DFT results

- hexagonal Ti2Mn3Ge in No. 194: DFT (r2SCAN) density 6.51 g/cm³, energy above competing phases 59 meV/atom, cohesive energy 4.11 eV/atom, states at Fermi level 0.58 per eV per atom